Simulation summary

[r2SCAN+rVV10 on rescaled r2SCAN geometries] cubic Ni3Al (trinickel aluminide) (space group #221), F trapped at a vacancy of Al (remark: not checked against measurements; run without spin, though r2SCAN would give the crystal moments): common logarithm of the vacancy content per matrix atom that puts half of the F in F–vacancy complexes at 100 °C = -36.4, common logarithm of the vacancy content per matrix atom that puts half of the F in F–vacancy complexes at 400 °C = -21.3, common logarithm of the vacancy content per matrix atom that puts half of the F in F–vacancy complexes at 800 °C = -14.2
[RPBE on rescaled r2SCAN geometries] hexagonal Pd2Si (palladium silicide) (space group #189), F trapped at a vacancy of Si, lowest-energy Si site (remark: not checked against measurements): common logarithm of the vacancy content per matrix atom that puts half of the F in F–vacancy complexes at 100 °C = -9.2, common logarithm of the vacancy content per matrix atom that puts half of the F in F–vacancy complexes at 400 °C = -5.4, common logarithm of the vacancy content per matrix atom that puts half of the F in F–vacancy complexes at 800 °C = -3.7